Computed values

Pd8Ge2S [C2/m]; r2SCAN; interband ε2 (3 eV) 13; interband ε2 (5 eV) 6.4
monoclinic Y4NiCu3 [Pm]; r2SCAN; interband ε2 (0.5 eV) 76; interband ε2 (0.75 eV) 57; interband ε2 (1 eV) 38; interband ε2 (1.25 eV) 31; interband ε2 (1.5 eV) 23; interband ε2 (2 eV) 15